First-principles data

HSE06+D3 predicts that SnGeI4 (P2/m) has a magnetic moment of 0.0 μ_B/atom.

r2SCAN+rVV10 gives Mo1 Tc1 Te2 (P-6) (remark: the magnetic order is undecided) a magnetic moment of 0.0 μ_B/atom.

r2SCAN gives Bi1 Cs2 H2 In1 (Imm2) a magnetic moment of 0.0 μ_B/atom.

r2SCAN gives ScTcRu2 (Fm-3m) a magnetic moment of 0.0 μ_B/atom.

r2SCAN gives B16 Li5 Nd1 O28 (P1) (remark: 4f moments left out) a magnetic moment of 0.0 μ_B/atom.

r2SCAN predicts that GdReH9 (P-6m2) has a magnetic moment of 0.0 μ_B/atom.

r2SCAN+rVV10 predicts that Ga1 In1 Na2 Te4 (I-4) has a magnetic moment of 0.0 μ_B/atom.

LDA gives C1 N4 Si2 Ta2 (P-3m1) a magnetic moment of 0.0 μ_B/atom.

r2SCAN gives Cu2 Te4 Ti1 Zn1 (Pmn21) a magnetic moment of 0.0 μ_B/atom.

r2SCAN gives monoclinic Nb6C5 (C2/m) a magnetic moment of 0.0 μ_B/atom.

PBE predicts that Mg1 Pt1 Si1 (Pnma) has a magnetic moment of 0.0 μ_B/atom.

r2SCAN+rVV10 predicts that Ba2 Nb1 S6 Ti1 (P-3m1) has a magnetic moment of 0.0 μ_B/atom.

r2SCAN+rVV10 predicts that rock-salt thorium nitride (Fm-3m) has a magnetic moment of 0.0 μ_B/atom.

r2SCAN gives Ge7 In1 (P-43m) a magnetic moment of 0.0 μ_B/atom.

r2SCAN predicts that hafnium dodecaboride (Fm-3m) has a magnetic moment of 0.0 μ_B/atom.

r2SCAN predicts that Li2 Pb1 Sn2 (I4mm) has a magnetic moment of 0.0 μ_B/atom.